{"compound": "Cs2BaNb2O7", "space_group": "C2/m", "method": "DFT (r2SCAN)", "V/N [Å3/atom]": 16.7}
{"compound": "In2O3: In2O3 with 1 Ga, 1 O and 1 H added, and 1 In removed, in charge state +1, structure cf05d5", "method": "PBEsol", "energy referenced to the starting point [eV]": 0.14}